Crystal; Symmetry; Case; Method; Remark; Result; measured
PbSrNb2O6; I-42m; (100)-oriented surface, 5.7 Å thin film; r2SCAN; -; electron work function 2.98 eV; -
ordered Al0.5Ga0.5Sb; Pmn21; -; MACE-MPA-0 (machine-learned potential); -; atomic volume 29.8 Å3/atom; -
ordered GeS0.5Te0.5; Cm; -; PBEsol; -; atomic volume 22.6 Å3/atom; -
CoNi2Si3Ge3; Imm2; -; PBE; -; "DOS within ~0.4 eV of EF 0.288 states/eV per atom; ΔE_mix vs. Immm CoNi2Si6 and Immm CoNi2Ge6 47.00 meV atom⁻¹"; -
Hf3CN2; I4/mmm; (110)-oriented surface, 11.4 Å thin film; rev-vdW-DF2; -; DOS within ~0.2 eV of EF 0.242 states/eV per atom; -
Rb2PdC2; P-3m1; -; PBEsol; -; ΔHf 0.08 eV per atom; -
AgInGe2O6; R-3; -; AM05; doubtful; harmonic mean of the directional hole effective masses 2.551 m₀; -
ordered Ta0.5Nb0.5N; Imm2; Hf dopant on a Ta site, on 1 of 9 sublattice sites; PBE; doubtful; "total spin moment ms of the cell 0.396 μB; highest spin magnetic moment among all atomic sites 0.025 μB"; -
NbW3Te4Se4; -; sheet; r2SCAN; -; "mean nearest-neighbour (NN) spacing 2.609 Å; vertical distance between the top and bottom atoms 3.809 Å; a 6.943 Å; lattice parameter b 11.98 Å; Te–neighbour distance averaged over the 3 closest atoms 2.748 Å"; -
ordered TlCl0.5I0.5; Amm2; 2D sheet, 1-layer; HSE06@PBE; -; computed smallest valence-to-conduction band gap at the same k-point 2.719 eV; -
TiAsCl; P3m1; 2D sheet, 1-layer; rev-vdW-DF2; -; computed E_gap 0.58 eV; -
2H-ZnSe; -; (10-10)-oriented surface, 6.9 Å thin film; LDA; -; computed smallest valence-to-conduction band gap at the same k-point 1.822 eV; bulk ZnSe (wurtzite, P63mc): band gap = 2.83 eV (300 K)